Calculated properties

r2SCAN+D3(BJ) run on LaBiH2I4 (C2/m, No. 12) finished: formation energy = -0.99 eV per atom